Simulation summary

| Crystal | Space group | Theory | Result |
|---|---|---|---|
| Cs₂PtI₆O₁₈ | R-3 | r2SCAN meta-GGA | n-type DOS effective mass 18 m_0; N_c at 300 K 1.9e+21 per cm³; energy difference between the first and second conduction bands 0.00 eV; effective hole mass 7.8 m_0; m_dh* 13 m_0; effective DOS N_v (T = 300 K) 1.1e+21 per cm³ |
| bismuth orthoborate | P2₁/c | r2SCAN meta-GGA | n-type DOS effective mass 2.8 m_0; N_c at 300 K 1.1e+20 per cm³; energy difference between the first and second conduction bands 0.00 eV; effective hole mass 1.2 m_0; m_dh* 1.2 m_0; effective DOS N_v (T = 300 K) 3.5e+19 per cm³ |
| UTlSe₂Cl | P2₁/m | r2SCAN+rVV10 | n-type DOS effective mass 7.9 m_0; N_c at 300 K 5.6e+20 per cm³; energy separation to the next conduction band of the same spin 0.00 eV; effective hole mass 2.7 m_0; m_dh* 5.6 m_0; effective DOS N_v (T = 300 K) 3.3e+20 per cm³ |
| Ba₃SiSe₅ | Pnma | r2SCAN+rVV10 | n-type DOS effective mass 1.6 m_0; N_c at 300 K 4.9e+19 per cm³; energy difference between the first and second conduction bands 0.00 eV; effective hole mass 1.7 m_0; m_dh* 2.3 m_0; effective DOS N_v (T = 300 K) 8.9e+19 per cm³ |